We ran ωB97M-V//r2SCAN+rVV10 with a CCSD(T) cluster correction on the reaction O-AlMe(OiPr)* + OH → O-Al(OH)(OiPr)* + Me (ligand's substitution by a radical; following O-H* + AlMe2(OiPr) → O-AlMe(OiPr)* + CH4; the grafted Al is bonded to one O and one OH of the surface) on OH-terminated α-cristobalite SiO2(101), 4.9 single SiOH/nm² (1.63 nm² surface cell) (remark: not checked against measurements; an electron probably moves on adsorption; the surface has already gained unpaired spins) and found that its adsorption energy before reaction (negative if bound) is -1.64 eV.
When the reaction Ga(CH3)3(g) → Ga(CH3)2* + CH3* (dissociative adsorption) at two top atoms that face each other across a trough (bare Si and bare Si) on otherwise H-covered Si(110) (1.25 nm² cell) is calculated with r2SCAN+rVV10 (remark: not checked against measurements), the adsorption energy before reaction (negative if bound) is -0.44 eV and the ΔE_rxn from the separated reactants to the product is -2.86 eV.
When the reaction B-N-H* + AlMe3 → B-N-AlMe2* + CH4 (next cycle's ligand exchange; following N-H* + BCl3 → N-BCl2* + HCl and then N-BCl2* + NH3 → N-BCl(NH2)* + HCl and then N-BCl(NH2)* + NH3 → N-B(NH2)2* + HCl; the grafted B is bonded to one NH of the surface) on β-Si3N4(0001) with 6.0 NH2 and 6.0 NH per nm² (1.50 nm² cell) is calculated with r2SCAN+rVV10 (remark: not checked against measurements), the reactant adsorption energy (negative if bound) is -1.48 eV, the ΔE_rxn (separated reactants → separated products) is -1.97 eV, the reaction energy from separated reactants to separated products at the most favorable site found is -2.08 eV, the ΔE (separated reactants → adsorbed products, before desorption) is -2.07 eV and the desorption energy of the gas-phase product is 0.10 eV.
We ran RPBE//r2SCAN+rVV10 on the reaction Si3H8(g) → SiH(SiH3)2* + H* (dissociative adsorption; SiH(SiH3)2 goes to the Ge rest atom and H to the Ge adatom) at an adatom and the nearest rest atom (bare Ge and bare Ge) on clean Ge(111)-2×2 with adatoms (1.66 nm² cell) (remark: not checked against measurements) and found that its adsorption energy before reaction (negative if bound) is 0.26 eV and its ΔE_rxn from the separated reactants to the product is 0.80 eV.
We ran rev-vdW-DF2//r2SCAN+rVV10 on the reaction O-H* + SiF4 → O-SiF3* + HF (first ligand exchange) on hydroxylated Al2O3(0001) of the α phase, with 15.3 bridging OH groups per nm² (1.37 nm² supercell) (remark: not checked against measurements; includes a rearrangement of the surface) and found that its reactant adsorption energy (negative if bound) is -0.77 eV.